At the r2SCAN meta-GGA level, the (001) surface of IrRh2 in I41/amd (17.1 Å film) shows a mean nearest-neighbor separation of 2.658 Å, a slab thickness between the outermost nuclei of 15.15 Å and a shortest interatomic distance of 2.617 Å.
At the DFT (PBEsol) level, the point defect Zn_Au (4-fold site) in KAuH3 in I4/mmm (1 out of 8) (remark: doubtful) shows a total magnetic moment per cell of 0.104 μ_B and a highest spin moment of any atom of 0.015 μ_B.